First-principles data

r2SCAN gives Ti at the (11-23)[1-100] symmetric tilt grain boundary in hcp Ru (one solute atom per 0.83 nm²) (remark: not checked against measurements; the host has moments that may be an artifact) an E_seg^FS (substitutional site in bulk Ru → most stable site on either fracture surface, negative = bound) of -0.75 eV.